Computed values

According to r2SCAN+U, Fe3V3Mo2O18 in P21/m (remark: the magnetic order is undecided) has a net magnetic moment of 0.00 μB/atom.